Simulation summary

hexagonal AlN [#186], cleavage fracture on a (10-10) plane decorated with C_N substitutional defects, B4 structure, planar density of carbon atoms 1.62/nm², equivalent to 1 in 4 primitive cells of the plane, zero net cell charge, atomic layers 1.79 Å apart at the cleavage plane, each half ending in Al and N
functional: HSE06 on r2SCAN geometries
remark: not checked against measurements; may depend on the slab's thickness
change in relaxed cleavage energy per carbon atom (energy of segregation from the crystal to the cleaved surface, negative means embrittlement): -0.83 eV
relative change in relaxed work of separation with respect to the pure crystal: -4.6 %
relaxed work of separation W_sep (both surfaces combined): 4.46 J/m²